the reaction RuO(OH)* → RuO* + OH* on Ru/Si-terminated CsCl-type RuSi(110) by harmonic transition-state theory on optB88-vdW//rev-vdW-DF2 (remark: the same calculation in rev-vdW-DF2 missed its lab check on barriers) → log10 of the forward rate constant in s⁻¹ (200 °C) 6.1, log10 of the forward rate constant in s⁻¹ (300 °C) 7.3, log10 of the forward rate constant in s⁻¹ (400 °C) 8.1, log10 of the backward rate constant in s⁻¹ (300 °C, per site at unit coverages) 7.5